DFT results

Ti4SbAsN2 [P-6m2] by r²SCAN → imaginary part of the interband dielectric function at 3 eV 14, imaginary part of the interband dielectric function at 5 eV 9.4